| Crystal | Symmetry | System | Method | V/N [Å3/atom] |
|---|---|---|---|---|
| Ba1 Ca1 O6 Ti2 | Amm2, no. 38 | - | SevenNet-l3i5 (machine-learned potential) | 12.7 |
| Ge1 N8 Pb1 Si3 Sn1 | Pm, no. 6 | -2% biaxial strain in the (001) plane | PBE | 12.6 |
| As1 Ba1 Bi1 Mn1 | I4/mmm, no. 139 | - | PBE | 29.1 |
| C6 Cr4 Mo1 Nb1 | P-6m2, no. 187 | - | PBE | 9.2 |